DFT results

Cu3Zr2Zn (P-3m1) was studied in SevenNet-0 (machine-learned potential), where its maximum phonon frequency at Γ (simulation cell) equals 200.0 cm-1 and its mixing energy relative to CuZr and CuZn in the Pm-3m structure equals -55.89 meV per atom.
Within HSE06@PBE, the (11-20) surface of SiGe (P3m1) (7.8 Å film, hydrogen-capped) is found to have a calculated smallest direct gap of 1.832 eV.
Within PBE+D3(BJ), I at the Te position (I_Te) in ordered MoS0.5SeTe0.5 (P3m1, No. 156) (under +1.5% of biaxial strain in the (0001) plane, 1 in 4) is found to have a lattice constant a of 3.348 Å, a cell parameter along the c axis of 12.71 Å and an atomic volume change ΔΩ/Ω0 of 0.038 %.
A neutral O interstitial (O_i) in WTaSSe3 (P3m1, No. 156) (24-atom cell) was studied in rVV10 (remark: doubtful: the average over energy may be far from the value at the Fermi level itself, and can even change the other way), where its DOS within ~0.4 eV of EF equals 0.239 states/eV per atom.
Cu at the Au position (Cu_Au) in AuMg5 (R32, No. 155) (1 in 4) was studied in r2SCAN (remark: doubtful: it includes the strain energy of another functional's geometry), where its energy of substitution equals 1.47 eV.
The (100) face of polar orthorhombic zirconia (7.9 Å film) was studied in PBEsol, where its mean nearest-neighbour (NN) spacing equals 2.019 Å, its vertical distance between the film's topmost and bottommost nuclei equals 7.164 Å and its closest atom–atom distance equals 2.013 Å.
Within PBEsol, Hg at the Al position (Hg_Al) (site 1 of 2) in Al4Li9 (P-1, No. 2) (1 in 8) is found to have an energy of substitution of -0.57 eV.
Within vdW-DF-cx, the (10-10) face of GaInS3 (R32, No. 155) (7.4 Å film) is found to have an EA of 4.75 eV.